Task: estimate the GGA-PBEsol result for ordered Sn0.125Si0.875 [C2/m].
Answer: volume 21.6 Å³ per atom